aluminium (Al) (Fm-3m, No. 225), brittle cleavage along a (111) sheet of As solutes occupying Al lattice sites, 3.63 As per nm² or 1 per 4 primitive cells of the plane, neutral cell, cut between atomic planes 2.30 Å apart | PBEsol on rescaled r2SCAN geometries (remark: not checked against measurements) | relaxed work of separation (both faces together): 1.621 J/m²
elemental iron (Fe) (Im-3m, No. 229), brittle cleavage along a (110) sheet of Pd solutes occupying Fe lattice sites, 4.55 Pd per nm² or 1 per 4 primitive cells of the plane, neutral cell, cut between atomic planes 1.97 Å apart | PBEsol (remark: not checked against measurements) | relaxed work of separation (both faces together): 5.10 J/m²
copper (Cu) (Fm-3m, No. 225), brittle cleavage along a (111) sheet of Mn solutes occupying Cu lattice sites, 4.52 Mn per nm² or 1 per 4 primitive cells of the plane, neutral cell, cut between atomic planes 2.06 Å apart | PBEsol on rescaled r2SCAN geometries (remark: not checked against measurements) | relaxed work of separation (both faces together): 3.27 J/m²
HfSi2 (Cmcm), cleavage on the (001) plane, C49 structure, axes c < a < b, cut between atomic planes 1.82 Å apart, with Hf and Si outermost on both sides | RPBE on rescaled r2SCAN geometries (remark: not checked against measurements) | relaxed work of separation (both faces together, in the 1×1 cell): 2.55 J/m² | rigid work of separation (both faces together, unrelaxed): 2.92 J/m² | peak traction (in rigid separation, estimated at r2SCAN's peak opening): 27.0 GPa
cobalt metal (Co) (P63/mmc, No. 194), brittle cleavage along a (0001) sheet of Fe solutes occupying Co lattice sites, 4.78 Fe per nm² or 1 per 4 primitive cells of the plane, neutral cell, cut between atomic planes 1.98 Å apart | RPBE on rescaled PBEsol geometries (remark: not checked against measurements) | relaxed work of separation (both faces together): 3.79 J/m²
SiC (P63mc), cleavage on the (0001) plane, 4H polytype, cut between atomic planes 1.89 Å apart, with Si outermost on one side and C on the other | r2SCAN+rVV10 on r2SCAN geometries (remark: not checked against measurements; may depend on the slab's thickness) | relaxed work of separation (both faces together, in the 1×1 cell): 7.44 J/m² | rigid work of separation (both faces together, unrelaxed): 7.95 J/m²
NiAl (Pm-3m), cleavage on the (100) plane, with a stepped cut in a cell of 2.86 × 5.72 Å | PBEsol on rescaled r2SCAN geometries (remark: not checked against measurements; may be of another magnetic state) | relaxed work of separation (both faces together, for the lowest structure found in r2SCAN): 5.12 J/m²
calcium difluoride (CaF2) (Fm-3m, No. 225), mode I cleavage on (110), fluorite-type structure, cut between atomic planes 1.92 Å apart, with Ca and F outermost on both sides | r2SCAN+rVV10 on r2SCAN geometries (remark: not checked against measurements) | relaxed work of separation (both faces together, in the 1×1 cell): 1.713 J/m² | rigid work of separation (both faces together, unrelaxed): 1.97 J/m² | peak traction (in rigid separation, estimated at r2SCAN's peak opening): 13.2 GPa